Computed values

PBEsol on HSE06 geometries run on InGaZnO4 (IGZO) [P2/m], aluminum-fluorine pair (Al_Ga–F_i), Ga and Zn ordered in rows, charge +2, spin 3/2, about C1 symmetry, nucleus: Ga with 5 O at 1.89 to 2.10 Å, 4.38 Å from the atom with the most spin finished: C_Q(⁶⁹Ga) = 8.52 MHz, Voronoi spin population of the atom = -0.006 electrons
HSE run on wurtzite gallium nitride, nitrogen-site silicon (SiN), charge 0, spin 1/2, about C1 symmetry, nucleus: Ga with 4 N at 1.93 to 1.95 Å, 4.99 Å from the atom with the most spin finished: C_Q(⁶⁹Ga) = -7.00 MHz, asymmetry parameter of the electric-field-gradient (EFG) tensor = 0.53, Voronoi spin population of the atom = 0.007 electrons, s contribution to the site's PAW-sphere spin magnetisation = 0.001 electrons, N_p↑ − N_p↓ in the atom's PAW sphere = 0.004 electrons, d-projected spin magnetization within the atom's PAW sphere = 0.003 electrons
DD-PBE0 on HSE06 geometries run on β-gallium oxide, gallium-site zinc (ZnGa), charge 0, spin 1/2, on the Ga site with 4 O at a mean 1.84 Å, about Cs symmetry, nucleus: Ga with 4 O at 1.83 to 1.87 Å, 4.43 Å from the atom with the most spin, mean of 2 alike finished: C_Q(⁶⁹Ga) = -15.3 MHz, Voronoi spin population of the atom = 0.001 electrons